Computed values

Crystal; Space group; Case; Functional; Remark; Result
magnesium sulfate (MgSO₄); I-4; (100) face, film 5.2 angstroms in thickness; HSEsol; -; ionization energy 9.50 eV
MgRh2Si; Cmcm; neutral Si vacancy, 24-atom cell, from the pure elements; rev-vdW-DF2; doubtful: it includes the strain energy of another functional's geometry; formation energy 3.27 eV